{"formula": "CH₂CH(CH₂)O* → CH₂CH(CH)O* + H* on Ir(100)", "xc": "rev-vdW-DF2", "remark": "this method missed its lab check", "activation barrier from the adsorbed reactant [eV]": 0.62}
{"formula": "loss of one H atom from adsorbed Si₂H₆ to the Mo(110) surface, leaving SiH₃SiH₂* and H*, at an iodine precoverage of 6.2 atoms per nm²", "case": "1.12 nm² cell", "xc": "r2SCAN+rVV10//rev-vdW-DF2", "remark": "the same calculation in rev-vdW-DF2 missed its lab check on clean surfaces' barriers; it may split as it lands; the saddle is mainly another motion than the bond's breaking; a reactant or product has no intact minimum", "activation barrier from the adsorbed reactant [eV]": 0.09}
{"formula": "reaction Ni(iPr-amd)* → Ni(CH3CH(CH3)NC(CH3)NC(CH3)CH3)* + H* on Al-terminated NiAl(100)", "case": "iPr-amd: N,N'-diisopropylacetamidinate", "xc": "RPBE//rev-vdW-DF2", "remark": "the barrier may be too low, as DFT didn't follow the whole path", "activation barrier from the adsorbed reactant [eV]": 0.70}
{"formula": "CH₃OH* dissociating to CH₂OH* + H* on Ru(101̄5) at 2.4 Me-amd/nm²", "case": "1.69 nm² cell, Me-amd: N,N'-dimethylacetamidinate", "xc": "rev-vdW-DF2", "remark": "this method missed its lab check on clean surfaces' barriers", "activation barrier from the adsorbed reactant [eV]": 0.61, "reverse activation barrier from the separately adsorbed products [eV]": 0.82}
{"formula": "reaction Rh(CH2CHCHCH2)(Cp)* → Rh(cyclo[CCHCHCHCH])(CH2CHCHCH2)* + H* on Rh(111) precovered with 10.2 O per nm²", "case": "1.57 nm² cell", "xc": "optB88-vdW//rev-vdW-DF2", "remark": "the same calculation in rev-vdW-DF2 missed its lab check on clean surfaces' barriers; an adsorbate's ring lies on the surface, and has nearly left its metal; only an estimate, as no saddle converged", "activation barrier from the adsorbed reactant [eV]": 0.81}
{"formula": "SiF₃CH₃* → SiF₂CH₃* + F* on the Mo/Si-terminated (110) surface of tetragonal MoSi₂", "xc": "optB88-vdW//rev-vdW-DF2", "remark": "the same calculation in rev-vdW-DF2 missed its lab check; DFT didn't follow the whole path", "activation barrier from the adsorbed reactant [eV]": 0.67, "energy of the transition state relative to the gas-phase reactant [eV]": 0.19}